Compound, System, Functional, Remark, Result
InGaZnO4 with an amorphous structure, "Ga atom (bonded to 4 O at 1.82 to 1.85 Å), undefected host, quenched structure no. 6", r²SCAN with semicore states, such values missed their lab check; a learned potential made the glass, quadrupole coupling C_Q of ⁷¹Ga 9.8 MHz
"amorphous mixed oxide of indium, gallium and zinc in the atomic proportions 3:1:1", "O atom (neighbours In at 2.15 Å (which has 5 O), In at 2.17 Å (4 O), In at 2.24 Å (5 O), In at 2.43 Å (7 O); 2.84 Å from the defect) at an O vacancy holding two H (charge 0; as two H on metals; the missing O was bonded to 3 In; nearest metals In at 2.0 Å, In at 2.2 Å, In at 2.5 Å, Zn at 2.6 Å and In at 3.6 Å)", LAK ΔSCF on r²SCAN geometries, not checked against measurements; a learned potential made the glass, core-level O 1s binding-energy shift (relative to its element's mean in the defect-free film) 0.11 eV
gas-phase reaction InMe3(PH3) → InMe3 + PH3, -, ωB97M-V//PBE0-D3(BJ), this method missed its lab check, bond dissociation enthalpy at 298 K 27.9 kJ/mol; Gibbs energy of reaction at 298 K and 1 bar -11 kJ/mol; Gibbs energy of reaction at 500 K and 1 bar -40 kJ/mol; Gibbs energy of reaction at 700 K and 1 bar -68 kJ/mol
polar Pca2₁ phase of Hf0.5Zr0.5O2 with 6.25 cat.% Sc and compensating vacancies on 1.56% of O sites, "(001) epitaxial film, biaxial strain of +2%, alloy modelled by one Hf15Zr15Sc2O63 SQS, spatially uniform switching via a tetragonal structure", r²SCAN+rVV10, not checked against measurements; the tetragonal structure is distorted, "switching barrier 38.5 meV per formula unit; energy of the reversed state relative to the start, with the dopants left in place 6.6 meV per formula unit; spontaneous polarization (half the charge switched along c) 43.2 μC/cm²"
"initially bare Si0.5Ge0.5(100), with buckled dimers (p(2×2)), after adsorbing 9.8 Br per nm²", "removal of one surface atom as GeBr(g), simulation cell with a 1.23 nm² cross-section parallel to the surface", r²SCAN+rVV10, "not checked against measurements; a rebuilt layer, which a real surface needn't reach; an upper bound; one random arrangement of the alloy", "removal energy (at the easiest site found, with any ligands taken from the surface) 3.89 eV"
monolayer MoS2 on a polar monolayer of α-In2Se3-type Ga2S3, "2×2 on √3×√3 cells, rotated by 30°, the polar layer strained to fit, the polar layer's dipole away from MoS2, which lies on its sixfold side", rev-vdW-DF2 with spin-orbit coupling, not checked against measurements, valence band maximum relative to the vacuum above (at K in the supercell's folded zone) -6.095 eV; share of the valence band maximum on layer 1 from the bottom 0.00 %; share of the valence band maximum on layer 2 from the bottom 100 %; conduction band minimum relative to the vacuum above (at Γ in the supercell's folded zone) -5.402 eV; share of the conduction band minimum on layer 1 from the bottom 94 %; share of the conduction band minimum on layer 2 from the bottom 6 %
gaseous CoF3, -, ωB97M-V//PBE0-D3(BJ), -, ground-state spin multiplicity 5
gas-phase dissociative ionization e⁻ + GaMe2Et → GaMe2⁺ + C2H5 + 2 e⁻, -, B2GP-PLYP-D3(BJ)//ωB97X-D3(BJ), not checked against measurements, thermochemical threshold energy at 0 K 8.85 eV
amorphous In-Ga-Zn oxide (In:Ga:Zn = 3:1:2), "Zn atom (bonded to 6 O; 3.61 Å from the defect) at an O vacancy holding one H (charge +1; as H on metal; the missing O was bonded to 3 In; nearest metals In at 2.1 Å, In at 2.2 Å, In at 2.6 Å, Zn at 3.3 Å and Zn at 3.5 Å)", r2SCAN, "not checked against measurements; a learned potential made the glass; without the cell's charged background, about 0.2 eV higher per unit of positive charge; with the core hole its sign may differ", initial-state Zn 1s binding-energy shift (relative to its element's mean in the defect-free film) -0.04 eV; initial-state Zn 1s binding-energy shift (relative to the same atom without the defect) -0.11 eV
"(Zn, Si)-codoped w-AlN with Zn on 12.5% and Si on 12.5% of cation sites", "zero external stress, random alloy modelled by one Al36Zn6Si6N48 SQS, no domain walls", PBEsol, not checked against measurements, "piezoelectric constant e33 1.35 C/m²; piezoelectric constant e31 -0.59 C/m²; piezoelectric constant e15 -0.35 C/m²; piezoelectric constant e31,f of a clamped film -0.99 C/m²"
one Ca atom on free-standing pristine monolayer 1T-PtSe2, -, RPBE on r²SCAN+rVV10 geometries, the same calculation in r2SCAN+rVV10 missed its lab check, "binding energy (at its deepest site, against the free atom, positive if bound) 1.90 eV"
breakdown of CHCO already adsorbed on ruthenium (0001) into CH* and CO*, -, rev-vdW-DF2, this method missed its lab check, activation barrier from the adsorbed reactant 0.36 eV